a-InGaZnO₄ (low density, 5.53 g/cc), H atom (neighbours Zn at 1.55 Å (which has 2 O), Zn at 1.81 Å (4 O); nearest O at 2.56 and 2.56 Å) at an O vacancy holding two H (charge 0; as two H on metals; the missing O was bonded to 3 In and 1 Ga; nearest metals Ga at 1.9 Å, In at 2.3 Å, In at 2.4 Å, In at 2.8 Å and In at 3.6 Å); r²SCAN (remark: such values missed their lab check, which had only other elements; a learned potential made the glass; includes a lasting rearrangement of the glass); ²H NMR quadrupolar coupling parameter C_Q: 0.076 MHz; EFG tensor asymmetry: 0.28